Calculated properties

gas-phase reaction Co(nacnac)2 → Co(nacnac) + nacnac, nacnac: N,N'-dimethyl-2,4-pentanediiminato; r2SCAN-D4//PBE0-D3(BJ) (remark: not checked against measurements); bond dissociation energy at 298 K (as an enthalpy): 418.1 kJ/mol
gas-phase reaction MoCpEt(CO)3 → MoCp(CO)3 + Et; r2SCAN-D4//PBE0-D3(BJ); bond dissociation energy at 298 K (as an enthalpy): 157.9 kJ/mol
gas-phase reaction Zr(OMe)3(OtBu) → Zr(OMe)3 + OtBu; ωB97M(2)//PBE0-D3(BJ) (remark: not checked against measurements); bond dissociation energy at 298 K (as an enthalpy): 480.8 kJ/mol
gas-phase reaction PCl2(OSiMe3) → PCl2 + OSiMe3; PBE0-D3(BJ) (remark: not checked against measurements); bond dissociation energy at 298 K (as an enthalpy): 411.4 kJ/mol; entropy of reaction at 298 K and 1 bar: 187 J/(mol K)
gas-phase reaction HfCl(OMe)3 → HfCl(OMe)2 + OMe; r2SCAN-D4//PBE0-D3(BJ) (remark: not checked against measurements); bond dissociation energy at 298 K (as an enthalpy): 469.7 kJ/mol
gas-phase reaction Zn(dmae)2 → Zn(dmae) + dmae, dmae: 2-dimethylaminoethoxo; CCSD(T)//PBE0-D3(BJ) (remark: not checked against measurements); bond dissociation energy at 298 K (as an enthalpy): 443.1 kJ/mol
gas-phase reaction BCpCl2 → BCpCl + Cl; ωB97M-V//PBE0-D3(BJ) (remark: not checked against measurements); bond dissociation energy at 298 K (as an enthalpy): 489.0 kJ/mol; ΔGr at 298 K and 1 bar: 451 kJ/mol; ΔGr at 500 K and 1 bar: 423 kJ/mol; ΔGr at 700 K and 1 bar: 394 kJ/mol
the gas-phase reaction ZrEt(OMe)3 → ZrEt(OMe)2 + OMe; r2SCAN-D4//PBE0-D3(BJ) (remark: not checked against measurements); bond dissociation energy at 298 K (as an enthalpy): 462.3 kJ/mol
gas-phase reaction GaH2(OMe) → GaH(OMe) + H; r2SCAN-D4//PBE0-D3(BJ) (remark: not checked against measurements); bond dissociation energy at 298 K (as an enthalpy): 320.6 kJ/mol
gas-phase reaction V(vinyl)Cl3 → VCl3 + vinyl; ωB97M(2)//PBE0-D3(BJ) (remark: not checked against measurements); bond dissociation energy at 298 K (as an enthalpy): 225.7 kJ/mol
gas-phase reaction TeMe → Te + Me; r2SCAN-D4//PBE0-D3(BJ) (remark: spin-orbit coupling is treated only roughly); bond dissociation energy at 298 K (as an enthalpy): 215.7 kJ/mol
gas-phase reaction WF5(OH) → WF5 + OH; r2SCAN-D4//PBE0-D3(BJ) (remark: not checked against measurements); bond dissociation energy at 298 K (as an enthalpy): 426.9 kJ/mol